Simulation summary

amorphous InGaZnO$_{4}$ with a low mass density of 5.24 g cm⁻³, O atom (bonded to 2 Ga and 1 Zn at 1.87 to 2.02 Å), sample 4, generated by quenching, no defect introduced by DFT-r2SCAN (remark: such values missed their lab check; a learned potential made the glass) -> ¹⁷O quadrupole coupling constant (C_Q) 4.34 MHz, η$_{Q}$ 0.60
amorphous oxide with a metal composition of In:Ga:Zn = 1:2:1, O atom (bonded to 1 In and 2 Ga; 4.00 Å from the defect) at an O vacancy holding one H (charge +1; as H on metal; the missing O was bonded to 2 In and 1 Ga; nearest metals In at 2.0 Å, In at 2.1 Å, Ga at 3.0 Å, In at 3.3 Å and Zn at 3.3 Å) by HSE06 on r²SCAN geometries (remark: such values missed their lab check; a learned potential made the glass) -> ¹⁷O quadrupole coupling constant (C_Q) 6.02 MHz
amorphous oxide with a metal composition of In:Ga:Zn = 2:1:1, O atom (bonded to 3 In at 2.04 to 2.09 Å), sample 3, generated by quenching, no defect introduced by LAK on r²SCAN geometries (remark: such values missed their lab check; a learned potential made the glass) -> ¹⁷O quadrupole coupling constant (C_Q) 5.55 MHz
amorphous In-Ga-Zn oxide (In:Ga:Zn = 10:1:1), O atom (bonded to 3 In and 1 Zn; 3.64 Å from the defect) at interstitial H (charge -1; as a hydroxyl; nearest metals In at 2.6 Å, Ga at 2.7 Å, In at 2.7 Å, In at 3.1 Å and Zn at 3.2 Å) by DFT-r2SCAN (remark: such values missed their lab check; a learned potential made the glass; metals trap two of the electrons, and in HSE06 such forms are almost never as stable as charge +1; includes a lasting rearrangement of the glass; the sign means little, as η is near 1) -> ¹⁷O quadrupole coupling constant (C_Q) -2.09 MHz, η$_{Q}$ 0.97
amorphous oxide with a metal composition of In:Ga:Zn = 4:2:3, O atom (bonded to 2 In and 2 Zn at 1.99 to 2.30 Å), sample 4, generated by quenching, no defect introduced by HSE06 on r²SCAN geometries (remark: such values missed their lab check; a learned potential made the glass) -> ¹⁷O quadrupole coupling constant (C_Q) 3.15 MHz
amorphous oxide with a metal composition of In:Ga:Zn = 5:1:3, O atom (bonded to 2 In, 1 Ga and 1 Zn; 2.95 Å from the defect) at an O vacancy (charge +2; the missing O was bonded to 2 In and 1 Zn; nearest metals Zn at 2.2 Å, In at 2.3 Å, In at 2.7 Å, Zn at 3.2 Å and In at 3.3 Å) by LAK on r²SCAN geometries (remark: such values missed their lab check; a learned potential made the glass) -> ¹⁷O quadrupole coupling constant (C_Q) 2.69 MHz
amorphous oxide with a metal composition of In:Ga:Zn = 2:2:1, O atom (bonded to 4 In; 2.73 Å from the defect) at interstitial H (charge -1; as a hydroxyl; nearest metals Ga at 2.6 Å, In at 2.6 Å, Ga at 2.6 Å, In at 2.7 Å and Ga at 3.1 Å) by LAK on r²SCAN geometries (remark: such values missed their lab check; a learned potential made the glass; it may ionize in a larger cell; metals trap two of the electrons, and in HSE06 such forms are almost never as stable as charge +1) -> ¹⁷O quadrupole coupling constant (C_Q) -2.13 MHz
amorphous oxide with a metal composition of In:Ga:Zn = 3:1:2, O atom (bonded to 1 In, 1 Ga and 1 Zn at 1.84 to 2.06 Å), sample 5, generated by quenching, no defect introduced by LAK on r²SCAN geometries (remark: such values missed their lab check; a learned potential made the glass) -> ¹⁷O quadrupole coupling constant (C_Q) 5.22 MHz